Calculated properties

| crystal | space group | case | method | adsorption energy for CO bound to a cationic metal or metalloid centre [eV] | adsorption energy for H2O bound to a cationic metal or metalloid centre [eV] | relative energy of adsorption ΔEad(CO) − ΔEad(H2O) at a surface metal or metalloid ion [eV] |
|---|---|---|---|---|---|---|
| Co5NiLi9Si5O20(010) | Pc, no. 7 | on: cation, u: Ni 0 | r2SCAN+U with 0 eV on Ni | -1.72 | -0.80 | -0.92 |